First-principles data

amorphous Si3N4 surface with 4.3 NH2 nm⁻² and 4.3 NH nm⁻², reaction [C2H3O2]* + Mo(NtBu)2(NMe2)2 → NMe2* + [C2H3O2]Mo(NtBu)2(NMe2) (Mo(NtBu)2(NMe2)2 = bis(tert-butylimido)bis(dimethylamido)molybdenum) at a full inhibitor layer of acetic acid (bound by AcOH + NH2* → C2H3O2* + NH3; 4.3 per nm²), less one molecule per cell,, 1.16 nm² cell, gas at 10 Pa by transition-state theory on ωB97M-V//r²SCAN+rVV10 (remark: not checked against measurements; an unconfirmed saddle; its edge-sharing tetrahedra may be unusually reactive; one patch of a glass that a learned potential made; the slab has a lower form; with estimated vibrations) → log10 of the net rate per site in s⁻¹ at 150 °C, ignoring competing reactions -20.7, log10 of the net rate per site in s⁻¹ at 250 °C, ignoring competing reactions -18.0, log10 of the net rate per site in s⁻¹ at 350 °C, ignoring competing reactions -16.2
bare Cu(111), reaction [Cl]* + Ru(EtCp)2 → EtCp* + [Cl]Ru(EtCp) (Ru(EtCp)2 = bis(ethylcyclopentadienyl)ruthenium) at a full inhibitor layer of trichloro(propyl)silane (bound by Si(nPr)Cl3 → SiC3H7Cl2* + Cl*; 2.0 per nm²), 1.48 nm² cell, gas at 10 Pa by transition-state theory on r²SCAN+rVV10 (remark: not checked against measurements; a lower path may exist; no saddle was found; the products lie above the transition state; with estimated vibrations) → log10 of the net rate per site in s⁻¹ at 150 °C, ignoring competing reactions -30.5, log10 of the net rate per site in s⁻¹ at 250 °C, ignoring competing reactions -24.1, log10 of the net rate per site in s⁻¹ at 350 °C, ignoring competing reactions -19.9
bare W(110) surface, reaction C2H3O2* + H2 → AcOH + H* at a full inhibitor layer of acetic acid (bound by AcOH → C2H3O2* + ½ H2; 7.4 per nm²), 1.48 nm² cell, gas at 10 Pa by transition-state theory on optB88-vdW//r²SCAN+rVV10 (remark: r2SCAN+rVV10 missed its lab check on layers' densities and losses; the loss may only thin the layer) → log10 of the net rate per site in s⁻¹ at 150 °C, ignoring competing reactions -18.1, log10 of the net rate per site in s⁻¹ at 250 °C, ignoring competing reactions -14.0, log10 of the net rate per site in s⁻¹ at 350 °C, ignoring competing reactions -11.2, log10 of the net rate per site in s⁻¹ at 450 °C, ignoring competing reactions -9.2
Ge(100)-(2×1), with one H on each dimer atom, reaction Ge-H* + BuSH → Ge-SBu* + H2 (BuSH = butanethiol), 1.28 nm² cell, gas at 10 Pa by transition-state theory on ωB97M-V//r²SCAN+rVV10 (remark: r2SCAN+rVV10 missed its lab check on sticking probabilities) → log10 of the net rate per site in s⁻¹ at 150 °C, ignoring competing reactions -20.3, log10 of the net rate per site in s⁻¹ at 250 °C, ignoring competing reactions -16.5, log10 of the net rate per site in s⁻¹ at 350 °C, ignoring competing reactions -13.8, log10 of the net rate per site in s⁻¹ at 450 °C, ignoring competing reactions -11.9
amorphous SiO2 with 4.1 OH per nm², reaction O-[C3H9Si]* + AlEt3 → O-AlEt2* + [C3H9Si]Et (AlEt3 = triethylaluminium) at a full inhibitor layer of (dimethylamino)trimethylsilane (bound by SiMe3(NMe2) + H* → SiC3H9* + C2H7N; 2.8 per nm²), 1.45 nm² cell, gas at 10 Pa by transition-state theory on HSE06-D3(BJ)//r²SCAN+rVV10 (remark: not checked against measurements; one patch of a glass that a learned potential made; the slab has a lower form; with estimated vibrations) → log10 of the net rate per site in s⁻¹ at 150 °C, ignoring competing reactions -19.9, log10 of the net rate per site in s⁻¹ at 250 °C, ignoring competing reactions -16.8, log10 of the net rate per site in s⁻¹ at 350 °C, ignoring competing reactions -14.6
bare Mo(110) surface, reaction MoCl5 → MoCl4* + Cl* at a full inhibitor layer of benzotriazole (bound by benzotriazole → C6H5N3*; 2.0 per nm²), 1.54 nm² cell, gas at 10 Pa by transition-state theory on rev-vdW-DF2//r²SCAN+rVV10 (remark: not checked against measurements; an upper limit; the inhibitors move aside, over an unknown barrier; with estimated vibrations) → log10 of the net rate per site in s⁻¹ at 250 °C, ignoring competing reactions 4.1, log10 of the net rate per site in s⁻¹ at 400 °C, ignoring competing reactions 4.1, log10 of the net rate per site in s⁻¹ at 550 °C, ignoring competing reactions 4.0
Cu2O(100) slab with 5.6 bridge-bonded OH per nm² (native Cu oxide model), reaction AlMe3 → AlMe2* + Me* (AlMe3 = trimethylaluminium), 1.43 nm² cell, gas at 10 Pa by transition-state theory on HSE06-D3(BJ)//r²SCAN+rVV10 (remark: r2SCAN+rVV10 missed its lab check on sticking probabilities; the product can fall back, so it assumes a further step that takes 1 s; the saddle covers only part of the step; with estimated vibrations) → log10 of the net rate per site in s⁻¹ at 150 °C, ignoring competing reactions -11.5, log10 of the net rate per site in s⁻¹ at 250 °C, ignoring competing reactions -9.6, log10 of the net rate per site in s⁻¹ at 350 °C, ignoring competing reactions -10.1, log10 of the net rate per site in s⁻¹ at 450 °C, ignoring competing reactions -10.6
clean TiN(100), reaction Ru(chd)(CO)3 → RuC9H8O3* (in which its C bonds to the surface's N; Ru(chd)(CO)3 = tricarbonyl(1,3-cyclohexadiene)ruthenium), 1.16 nm² cell, gas at 10 Pa by transition-state theory on optB88-vdW//r²SCAN+rVV10 (remark: r2SCAN+rVV10 missed its lab check on sticking probabilities; a structure isn't fully relaxed; the product can fall back, so it assumes a further step that takes 1 s; with estimated vibrations) → log10 of the net rate per site in s⁻¹ at 150 °C, ignoring competing reactions -1.0, log10 of the net rate per site in s⁻¹ at 250 °C, ignoring competing reactions -3.7, log10 of the net rate per site in s⁻¹ at 350 °C, ignoring competing reactions -5.5, log10 of the net rate per site in s⁻¹ at 450 °C, ignoring competing reactions -6.8
dimerized Si(100)-(2×1) surface saturated with one H atom per dimer atom, reaction Si-H* + Ru(EtCp)(dmpd) → Si-Ru(dmpd)* + EtCpH (with further changes of bonds; Ru(EtCp)(dmpd) = (2,4-dimethylpentadienyl)(ethylcyclopentadienyl)ruthenium), 1.18 nm² cell, gas at 10 Pa by transition-state theory on HSE06-D3(BJ)//r²SCAN+rVV10 (remark: r2SCAN+rVV10 missed its lab check on sticking probabilities; a lower path may exist; crowded by its periodic images; other bonds change too; the saddle covers only part of the step; with estimated vibrations) → log10 of the net rate per site in s⁻¹ at 150 °C, ignoring competing reactions -12.5, log10 of the net rate per site in s⁻¹ at 250 °C, ignoring competing reactions -10.2, log10 of the net rate per site in s⁻¹ at 350 °C, ignoring competing reactions -8.7, log10 of the net rate per site in s⁻¹ at 450 °C, ignoring competing reactions -7.5
hydroxylated m-ZrO2(-111) with 4.5 × 10¹⁴ bridging OH/cm², reaction Ru(tmm)(CO)3 → Ru(tmm)(CO)2* + CO (Ru(tmm)(CO)3 = tricarbonyl(trimethylenemethane)ruthenium) at a full inhibitor layer of acetylacetone (enol) (bound by Hacac + OH* → C5H7O2* + H2O; 3.0 per nm²), 1.33 nm² cell, gas at 10 Pa by transition-state theory on optB88-vdW//r²SCAN+rVV10 (remark: not checked against measurements; from a constrained structure, not a true saddle; the final products' energy is unknown; with estimated vibrations) → log10 of the net rate per site in s⁻¹ at 150 °C, ignoring competing reactions -41.7, log10 of the net rate per site in s⁻¹ at 250 °C, ignoring competing reactions -33.9, log10 of the net rate per site in s⁻¹ at 350 °C, ignoring competing reactions -28.5
a-Al2O3 (7.2 OH/nm²), reaction O-[C3H9Si]* + AlMe2(OiPr) → O-AlMe(OiPr)* + [C3H9Si]Me (AlMe2(OiPr) = isopropoxodimethylaluminium) at a full inhibitor layer of (dimethylamino)trimethylsilane (bound by SiMe3(NMe2) + H* → SiC3H9* + C2H7N; 2.7 per nm²), less one molecule per cell,, 1.11 nm² cell, gas at 10 Pa by transition-state theory on ωB97M-V//r²SCAN+rVV10 (remark: not checked against measurements; a higher saddle may lie on the way; one patch of a glass that a learned potential made; the slab has a lower form; with estimated vibrations) → log10 of the net rate per site in s⁻¹ at 150 °C, ignoring competing reactions -10.9, log10 of the net rate per site in s⁻¹ at 250 °C, ignoring competing reactions -6.4, log10 of the net rate per site in s⁻¹ at 350 °C, ignoring competing reactions -3.2
a-HfO2 (6.7 OH/nm²), reaction O-[C3H7Cl2Si]* + Hf(NMe2)4 → O-Hf(NMe2)3* + [C3H7Cl2Si]NMe2* (Hf(NMe2)4 = tetrakis(dimethylamido)hafnium) at a full inhibitor layer of trichloro(propyl)silane (bound by Si(nPr)Cl3 + H* → SiC3H7Cl2* + HCl; 2.5 per nm²), less one molecule per cell,, 1.19 nm² cell, gas at 10 Pa by transition-state theory on r²SCAN+rVV10 (remark: not checked against measurements; a by-product's leaving isn't counted; a higher saddle may lie on the way; an unconfirmed saddle; one patch of a glass that a learned potential made; the product can fall back, so it assumes a further step that takes 1 s; with estimated vibrations) → log10 of the net rate per site in s⁻¹ at 150 °C, ignoring competing reactions -12.0, log10 of the net rate per site in s⁻¹ at 250 °C, ignoring competing reactions -13.7, log10 of the net rate per site in s⁻¹ at 350 °C, ignoring competing reactions -14.8
bare Ru(0001) surface, reaction RuO4 → RuO3* + O*, 1.01 nm² cell, gas at 10 Pa by transition-state theory on optB88-vdW//r²SCAN+rVV10 (remark: r2SCAN+rVV10 missed its lab check on sticking probabilities; a higher saddle may lie on the way; a lower, reacted state exists; its electronic state is in doubt; other bonds change too; the path was followed in a higher electronic state) → log10 of the net rate per site in s⁻¹ at 150 °C, ignoring competing reactions 4.3, log10 of the net rate per site in s⁻¹ at 250 °C, ignoring competing reactions 4.3, log10 of the net rate per site in s⁻¹ at 350 °C, ignoring competing reactions 4.2, log10 of the net rate per site in s⁻¹ at 450 °C, ignoring competing reactions 4.1
bare Co(0001) surface, reaction H2 → H* + H*, 0.84 nm² cell, gas at 10 Pa by transition-state theory on optB88-vdW//r²SCAN+rVV10 (remark: r2SCAN+rVV10 missed its lab check on barriers; assumes that the H is carried off) → log10 of the net rate per site in s⁻¹ at 150 °C, ignoring competing reactions 5.1, log10 of the net rate per site in s⁻¹ at 250 °C, ignoring competing reactions 5.0, log10 of the net rate per site in s⁻¹ at 350 °C, ignoring competing reactions 4.9, log10 of the net rate per site in s⁻¹ at 450 °C, ignoring competing reactions 4.8
(2×1)-reconstructed Si0.5Ge0.5(100) with each dimer atom capped by one H, reaction Ge-H* + SiH3Me → Ge-SiH2Me* + H2 (SiH3Me = methylsilane), 1.22 nm² cell, gas at 10 Pa by transition-state theory on optB88-vdW//r²SCAN+rVV10 (remark: r2SCAN+rVV10 missed its lab check on sticking probabilities; one random arrangement of the alloy) → log10 of the net rate per site in s⁻¹ at 150 °C, ignoring competing reactions -16.3, log10 of the net rate per site in s⁻¹ at 250 °C, ignoring competing reactions -12.9, log10 of the net rate per site in s⁻¹ at 350 °C, ignoring competing reactions -10.5, log10 of the net rate per site in s⁻¹ at 450 °C, ignoring competing reactions -8.7
a-Ta2O5 (4.7 OH/nm²), reaction O-H* + HfCl4 → O-HfCl3* + HCl at a full inhibitor layer of trimethoxy(propyl)silane (bound by Si(nPr)(OMe)3 + H* → SiC5H13O2* + CH4O; 1.6 per nm²), 1.27 nm² cell, gas at 10 Pa by transition-state theory on ωB97M-V//r²SCAN+rVV10 (remark: not checked against measurements; one patch of a glass that a learned potential made; the slab has a lower form; with estimated vibrations) → log10 of the net rate per site in s⁻¹ at 150 °C, ignoring competing reactions 4.0, log10 of the net rate per site in s⁻¹ at 250 °C, ignoring competing reactions 4.1, log10 of the net rate per site in s⁻¹ at 350 °C, ignoring competing reactions 4.1
amorphous TiO2 with 4.1 OH per nm², reaction O-H* + MoF6 → O-MoF5* + HF (with that O pulled off the surface in the product's settled form), 1.46 nm² cell, gas at 10 Pa by transition-state theory on HSE06-D3(BJ)//r²SCAN+rVV10 (remark: r2SCAN+rVV10 missed its lab check on sticking probabilities; a higher saddle may lie on the way; an unconfirmed saddle; one patch of a glass that a learned potential made; with estimated vibrations) → log10 of the net rate per site in s⁻¹ at 150 °C, ignoring competing reactions 2.1, log10 of the net rate per site in s⁻¹ at 250 °C, ignoring competing reactions 1.7, log10 of the net rate per site in s⁻¹ at 350 °C, ignoring competing reactions 1.4, log10 of the net rate per site in s⁻¹ at 450 °C, ignoring competing reactions 1.3